- HfO2 (Pbcn), temperature: 300, grain: 20: Boltzmann equation in PET-MAD, on a structure that the potential relaxed and DFT didn't Tr(κL)/3 at 300 K (BTE, ML interatomic potential) 10.62 W m⁻¹ K⁻¹, lattice thermal conductivity along the most conductive direction at 300 K from the Boltzmann transport equation with a machine-learned potential 11.06 W m⁻¹ K⁻¹, MLIP-BTE phonon thermal conductivity at 300 K, minimised over all directions 10.02 W m⁻¹ K⁻¹, lattice thermal conductivity anisotropy ratio κ_max/κ_min at 300 K (BTE, machine-learned potential) 1.10, average lattice thermal conductivity without isotope scattering at 300 K from the Boltzmann transport equation with a machine-learned interatomic potential 10.67 W m⁻¹ K⁻¹, phonon ⟨Γ/ω⟩ at 300 K (MLIP, BTE) 1.40 % [measured: HfO2 (monoclinic, P21/c): thermal conductivity = 1.67 W/(m K) (311 K)]
- ThZr5Ge2O16 (P2), temperature: 300: Boltzmann equation in PET-MAD, on a structure that the potential relaxed and DFT didn't Tr(κL)/3 at 300 K (BTE, ML interatomic potential) 2.35 W m⁻¹ K⁻¹, lattice thermal conductivity along the most conductive direction at 300 K from the Boltzmann transport equation with a machine-learned potential 3.02 W m⁻¹ K⁻¹, MLIP-BTE phonon thermal conductivity at 300 K, minimised over all directions 1.44 W m⁻¹ K⁻¹, lattice thermal conductivity anisotropy ratio κ_max/κ_min at 300 K (BTE, machine-learned potential) 2.09, average lattice thermal conductivity without isotope scattering at 300 K from the Boltzmann transport equation with a machine-learned interatomic potential 2.36 W m⁻¹ K⁻¹, phonon ⟨Γ/ω⟩ at 300 K (MLIP, BTE) 2.98 %
- NaCuO2 (C2/m), temperature: 300: Boltzmann equation in PET-MAD, on a structure that the potential relaxed and DFT didn't Tr(κL)/3 at 300 K (BTE, ML interatomic potential) 16.83 W m⁻¹ K⁻¹, lattice thermal conductivity along the most conductive direction at 300 K from the Boltzmann transport equation with a machine-learned potential 35.06 W m⁻¹ K⁻¹, MLIP-BTE phonon thermal conductivity at 300 K, minimised over all directions 5.72 W m⁻¹ K⁻¹, lattice thermal conductivity anisotropy ratio κ_max/κ_min at 300 K (BTE, machine-learned potential) 6.13, average lattice thermal conductivity without isotope scattering at 300 K from the Boltzmann transport equation with a machine-learned interatomic potential 16.96 W m⁻¹ K⁻¹, phonon ⟨Γ/ω⟩ at 300 K (MLIP, BTE) 2.10 %
- Rb2TlSbTe3 (P2_13), temperature: 300: Boltzmann equation in PET-MAD, on a structure that the potential relaxed and DFT didn't Tr(κL)/3 at 300 K (BTE, ML interatomic potential) 0.28 W m⁻¹ K⁻¹, lattice thermal conductivity along the most conductive direction at 300 K from the Boltzmann transport equation with a machine-learned potential 0.28 W m⁻¹ K⁻¹, MLIP-BTE phonon thermal conductivity at 300 K, minimised over all directions 0.28 W m⁻¹ K⁻¹, lattice thermal conductivity anisotropy ratio κ_max/κ_min at 300 K (BTE, machine-learned potential) 1.00, average lattice thermal conductivity without isotope scattering at 300 K from the Boltzmann transport equation with a machine-learned interatomic potential 0.28 W m⁻¹ K⁻¹, phonon ⟨Γ/ω⟩ at 300 K (MLIP, BTE) 5.48 %